First-principles data

- Cr$_5$B$_2$Si [I4/mcm]: PBE V/N 10.1 Å^3/atom